DFT results

Bi2CuO4 [P4/ncc], (102) surface by r2SCAN+U -> γ_surf 0.63 J/m2
MgSi23 [Pm-3n], (210) surface by DFT (r2SCAN) (remark: perhaps lowered by a distortion) -> γ_surf 1.09 J/m2
(411) cubic Al₁₂Mg₁₆Th surface [I4̄3m] by DFT (r2SCAN) -> γ_surf 0.83 J/m2
(213̄0) hexagonal Al₃BC₃ surface [P6₃/mmc] by r2SCAN+rVV10 -> γ_surf 2.12 J/m2
(0001) rhombohedral Ba₉O₂₄Si₆Y₂ surface [R3̄] by DFT (r2SCAN) (remark: may be polar) -> γ_surf 0.86 J/m2
ScZrMnNi3 [R3m], (01-15) surface by DFT (r2SCAN) -> γ_surf 1.96 J/m2
Sr2MgGe2O7 [P-421m], (111) surface by DFT (r2SCAN) -> γ_surf 1.06 J/m2
(100) monoclinic Na₂Se₃Sn₂ surface [P2₁/c] by r2SCAN+rVV10 -> γ_surf 0.35 J/m2
(101) orthorhombic Ba₃PdZn₂ surface [Pnma] by DFT (r2SCAN) -> γ_surf 0.31 J/m2
TaBe3 [R-3m], (01-12) surface by DFT-LDA -> γ_surf 3.08 J/m2
(011̄2) trigonal ordered Al₂CSe₀.₅S₀.₅ surface [P3m1] by DFT (r2SCAN) -> γ_surf 0.90 J/m2
(015) orthorhombic La₃Ni₄Si₄ surface [Immm], no spin by DFT (r2SCAN) -> γ_surf 1.23 J/m2
(001) orthorhombic C₇FeSi₄V₂₀ surface [Cmm2] by DFT (r2SCAN) -> γ_surf 2.75 J/m2
(110) B19 PdTi surface by DFT (r2SCAN) -> γ_surf 1.89 J/m2
(331̄) monoclinic HfOZr₂ surface [C2/c] by DFT (r2SCAN) -> γ_surf 1.99 J/m2
(101̄1) trigonal Ag₂CaS₂ surface [P3̄m1] by DFT (r2SCAN) -> γ_surf 0.39 J/m2